First-principles data

Compound  System  Method  Remark  Result
SiHCl* → SiH* + Cl* on Rh(111)  -  rev-vdW-DF2  this method missed its lab check  activation barrier from the adsorbed reactant 0.09 eV
SiFCH3* → SiCH3* + F* on Mo(110)  -  r2SCAN+rVV10//rev-vdW-DF2  the same calculation in rev-vdW-DF2 missed its lab check  activation barrier from the adsorbed reactant 0.20 eV
the reaction Ir(CF3C(O)CC(CF3)O)* → Ir* + CF3C(O)CC(CF3)O* on Ir(211)  -  r2SCAN+rVV10//rev-vdW-DF2  the same calculation in rev-vdW-DF2 missed its lab check; the barrier may be too low, as DFT didn't follow the whole path  activation barrier from the adsorbed reactant 0.96 eV
CF3C(O)O* → CF3CO* + O* on Ru(0001)  -  r2SCAN+rVV10//rev-vdW-DF2  the same calculation in rev-vdW-DF2 missed its lab check  activation barrier from the adsorbed reactant 0.70 eV
SiHCH3* → CH3* + SiH* step on the Ni-terminated (100) facet of δ-Ni2Si, indexed with b < a < c  -  optB88-vdW//rev-vdW-DF2  the same calculation in rev-vdW-DF2 missed its lab check  activation barrier from the adsorbed reactant 0.99 eV
dissociation of adsorbed SiHBr into SiH* and Br* on Si-terminated Mo3Si(110)  -  rev-vdW-DF2  this method missed its lab check  activation barrier from the adsorbed reactant 0.23 eV
the reaction CH2CH* → C2H2* + H* on Si-terminated PtSi(011) (axes b < a < c)  -  r2SCAN+rVV10//rev-vdW-DF2  the same calculation in rev-vdW-DF2 missed its lab check  activation barrier from the adsorbed reactant 1.48 eV
decomposition of chemisorbed or physisorbed SiF2 to surface-bound SiF and F on Co/Si-terminated CoSi(100)  -  RPBE//rev-vdW-DF2  -  activation barrier from the adsorbed reactant 0.88 eV; energy of the transition state relative to the gas-phase reactant -0.84 eV
decomposition of chemisorbed or physisorbed CH2N to surface-bound HCN and H on Al/Ni-terminated NiAl(110)  -  rev-vdW-DF2  this method missed its lab check  activation barrier from the adsorbed reactant 1.26 eV
CF3C(O)CC(O)CF(O)O* fragmentation step giving CF3C(O)CCO* + OCFO* on an Cu(111) slab  -  rev-vdW-DF2  this method missed its lab check  activation barrier from the adsorbed reactant 0.50 eV
CHOH(ads) → CH(ads) + OH(ads) on C54-phase TiSi2(111) with Si termination  -  RPBE//rev-vdW-DF2  -  activation barrier from the adsorbed reactant 0.36 eV
the reaction Ir(PF3)4* → Ir(PF3)3* + PF3* on Si-terminated IrSi(011) (axes b < a < c)  -  RPBE//rev-vdW-DF2  -  activation barrier from the adsorbed reactant 0.16 eV
Al(C2H5)(CH3O)(ads) → Al(CH3O)(ads) + C2H5(ads) on Al3Ta(110) with Al termination  -  r2SCAN+rVV10//rev-vdW-DF2  the same calculation in rev-vdW-DF2 missed its lab check  activation barrier from the adsorbed reactant 1.04 eV
reaction Mo(HN(CH3)2)(N(CH3)2)2(NH)* → Mo(N(CH3)2)2(NH)* + HN(CH3)2* on Mo/N-terminated β-Mo2N(001)  -  r2SCAN+rVV10//rev-vdW-DF2  the same calculation in rev-vdW-DF2 missed its lab check; the barrier may be too low, as DFT didn't follow the whole path  activation barrier from the adsorbed reactant 1.10 eV
dissociation of adsorbed SiClI3 into SiI3* and Cl* on Si-terminated TaSi2(10-12)  -  optB88-vdW//rev-vdW-DF2  the same calculation in rev-vdW-DF2 missed its lab check; the path may rise further; only an estimate, as no saddle converged; further bonds break past the saddle  activation barrier from the adsorbed reactant 0.23 eV; energy of the transition state relative to the gas-phase reactant -0.55 eV
elementary step C2H6* → C2H5* + H* on the N-terminated (10-11) surface of ε-phase TaN  -  RPBE//rev-vdW-DF2  -  activation barrier from the adsorbed reactant 0.42 eV; energy of the transition state relative to the gas-phase reactant 0.40 eV
SiHCl3* → SiCl3* + H* on the Si-terminated (10-11) surface of hexagonal MoSi2  -  optB88-vdW//rev-vdW-DF2  the same calculation in rev-vdW-DF2 missed its lab check; DFT didn't follow the whole path  activation barrier from the adsorbed reactant 0.39 eV; energy of the transition state relative to the gas-phase reactant -0.13 eV
the reaction CH3CHCHC* → CH2CHCHC* + H* on W(110)  -  optB88-vdW//rev-vdW-DF2  the same calculation in rev-vdW-DF2 missed its lab check  activation barrier from the adsorbed reactant 0.56 eV
dissociation of adsorbed SiCl2F into SiClF* and Cl* on Si-terminated NbSi2(10-12)  -  rev-vdW-DF2  this method missed its lab check  activation barrier from the adsorbed reactant 0.13 eV
reaction SiOC(CH3)(CHC(CH3)(O))* → acac* + Si* on Ni/Si-terminated NiSi(010) (axes b < a < c)  acac: acetylacetonate  optB88-vdW//rev-vdW-DF2  the same calculation in rev-vdW-DF2 missed its lab check  activation barrier from the adsorbed reactant 0.99 eV
the reaction iPr-amd* → CH3CH(CH2)NC(CH3)NCH(CH3)CH3* + H* on Al-terminated θ-CuAl2(001)  iPr-amd: N,N'-diisopropylacetamidinate  optB88-vdW//rev-vdW-DF2  the same calculation in rev-vdW-DF2 missed its lab check  activation barrier from the adsorbed reactant 1.44 eV
the reaction TiI* → Ti* + I* on Al-terminated γ-TiAl(110)  -  rev-vdW-DF2  this method missed its lab check  activation barrier from the adsorbed reactant 0.88 eV
SiH3SiH2SiH2* → SiH2SiH2* + SiH3* step on the Si-terminated ZrSi2(021) slab (bulk axes ordered c < a < b)  -  RPBE//rev-vdW-DF2  -  activation barrier from the adsorbed reactant 0.47 eV
the reaction C2H6* → C2H5* + H* on Si-terminated TiSi(210) (axes b < c < a)  -  optB88-vdW//rev-vdW-DF2  the same calculation in rev-vdW-DF2 missed its lab check  activation barrier from the adsorbed reactant 1.14 eV; energy of the transition state relative to the gas-phase reactant 0.75 eV
reaction Ru(C6H6)(chd)* → Ru(cyclo[CCHCHCHCHCH])(chd)* + H* on Ru/Si-terminated CsCl-type RuSi(110)  chd: 1,3-cyclohexadiene  RPBE//rev-vdW-DF2  the barrier may be too low, as DFT didn't follow the whole path; the reactant is unbound in this method, so this means little  activation barrier from the adsorbed reactant 0.73 eV
the reaction CH2C(CH2)C(CH2)CH2* → CH2C(CH)C(CH2)CH2* + H* on Al-terminated RuAl(100)  -  r2SCAN+rVV10//rev-vdW-DF2  the same calculation in rev-vdW-DF2 missed its lab check  activation barrier from the adsorbed reactant 1.90 eV
COOH(ads) → CO(ads) + OH(ads) on NiSi2(111) with Si termination  -  rev-vdW-DF2  this method missed its lab check  activation barrier from the adsorbed reactant 0.64 eV
decomposition of adsorbed Al(CH2CHCH2)(CH3) to adsorbed Al(CH3) and adsorbed CH2CHCH2 on Al/Ir-terminated IrAl(110)  -  rev-vdW-DF2  this method missed its lab check  activation barrier from the adsorbed reactant 0.23 eV
the reaction COOH* → CO2* + H* on Sc/Si-terminated ScSi(010) (axes c < a < b)  -  r2SCAN+rVV10//rev-vdW-DF2  the same calculation in rev-vdW-DF2 missed its lab check; the program warned about an electronic state  activation barrier from the adsorbed reactant 0.97 eV
surface reaction H2_ads → 2 H_ads at the Co/Si-terminated (110) surface of CoSi2  -  RPBE//rev-vdW-DF2  -  activation barrier from the adsorbed reactant 0.24 eV; energy of the transition state relative to the gas-phase reactant 0.02 eV
the reaction AlH(N(CH3)2)2* → Al(N(CH3)2)2* + H* on Al-terminated Al3Ti(110)  -  r2SCAN+rVV10//rev-vdW-DF2  the same calculation in rev-vdW-DF2 missed its lab check  activation barrier from the adsorbed reactant 0.51 eV; energy of the transition state relative to the gas-phase reactant -2.56 eV
decomposition of adsorbed BN(C(CH3)(NCH3))(CH3) to adsorbed Me-amd and an adsorbed boron atom on Ni(111)  Me-amd: N,N'-dimethylacetamidinate  r2SCAN+rVV10//rev-vdW-DF2  the same calculation in rev-vdW-DF2 missed its lab check  activation barrier from the adsorbed reactant 1.65 eV